DFT results

| compound | system | theory | remark | EB, positive when bound, relative to interstitial H 4.1 Å deep in amorphous Al2O3, EF = E_VBM of amorphous InGa3Zn2O8 [eV] | binding energy relative to interstitial H 4.1 Å into amorphous Al2O3, bound positive, Fermi level at the amorphous InGa3Zn2O8 conduction band edge [eV] |
|---|---|---|---|---|---|
| an O vacancy with added H near the interface of amorphous Al2O3 on amorphous InGa3Zn2O8 | 0.7 Å into the amorphous Al2O3 from interface 1 | HSE06 | one site in one model; a lower structure may be missing; the passivant doesn't stay bonded at the defect; includes a wider rearrangement of the stack; not checked against measurements | 0.72 | 0.72 |